DFT results

Formula	Space group	Case	Functional	Remark	Result
HgGeSe	Pmmn	-	PBEsol	-	mean distance to the nearest neighbour 2.716 Å; lattice constant a 3.734 Å; lattice constant b 5.514 Å
Ga2AlInPAs3	Pm	1 + 1 superlattice	r²SCAN	-	volume 23.4 Å³ per atom
barium gold silicide (BaAuSi)	P-6m2	-	PBEsol	-	density of states within about 0.4 eV of the Fermi level 0.690 states/eV per atom
B4SbAsP2	Pm	superlattice period 1 + 1	PET-OMat-S (machine-learned potential)	-	shear modulus (Hill average) 118.9 GPa; Young's modulus (Hill average) 274.0 GPa; highest zone-centre vibration of the computed cell 776.9 cm⁻¹; Poisson's ratio (Hill average) 0.152; Vickers hardness (empirical estimate) 17.96 GPa; longitudinal speed of sound in a polycrystal 7.994 km/s
lithium cobalt iridium silicide (LiCoIrSi)	F-43m	superlattice period 1 + 1	PBEsol+DMFT	-	largest lasting moment of a d shell in the paramagnet 0.112 μB; largest instantaneous moment of a d shell 1.347 μB; mass enhancement of the quasiparticles 1.273
chromium germanide (Cr5Ge)	Cmmm	-	r²SCAN	-	volume 11.6 Å³ per atom
ZrSnS2TeSe	Cc	superlattice period 1 + 1	rSCAN	doubtful: it includes the strain energy of another functional's geometry	formation energy -0.90 eV per atom
Hf2Ru2SiGe	P-6m2	superlattice period 2 + 2	PBEsol	-	formation energy -0.65 eV per atom
ordered AlSb0.5As0.5	Cmmm	superlattice period 1 + 1	LDA	-	calculated band gap 0.85 eV
cobalt palladium boride (CoPdB2)	Pmc2_1	superlattice period 1 + 1	RPA@r2SCAN	doubtful: it includes the strain energy of another functional's geometry	formation energy -0.03 eV per atom
TaNb2In intermetallic	P2/c	superlattice period 2 + 2	r²SCAN	-	formation energy 0.17 eV per atom
Sc3InSe3S3	R3	superlattice period 1 + 1	PET-OMat-S (machine-learned potential)	-	shear modulus (Hill average) 26.91 GPa; Young's modulus (Hill average) 71.44 GPa; elastic constant C11 102.8 GPa; elastic constant C12 53.95 GPa; elastic constant C13 50.35 GPa; elastic constant C33 105.3 GPa